Simulation summary

Ra3Mg2Sb4 (C2/m, No. 12); r2SCAN+rVV10; E_form: -0.99 eV/atom
Y2TiIr3Si4 (P-4m2, No. 115); r2SCAN; N(EF): 0.64 per eV per atom
Mg3Cu4Ge4 (Immm, No. 71); r2SCAN; ε2 at 3 eV excluding the intraband (Drude) term: 18; ε2 at 5 eV excluding the intraband (Drude) term: 7.0
NiPdPtAl (Pmmm, No. 47); r2SCAN; cell volume per atom: 13.4 Å^3/atom